| crystal | symmetry | system | theory | length of the most stretched Al–Al bond at 17.5% shear strain [angstrom] | length of the most stretched Al–Al bond at 21% shear strain [angstrom] |
|---|---|---|---|---|---|
| ScAl3 | Pm-3m, cubic | L1₂ structure, shear on (001) along [110], all other stresses relaxed | r2SCAN | 3.131 | 3.192 |